PBEsol predicts that monoclinic Sr2IrCd (space group Cm) (biaxial ε∥ = +1.5%, (001) plane) has a longest distance from Ir to its first shell of neighbours of 2.687 Å and a strain normal to the (001) plane of -2.008 %.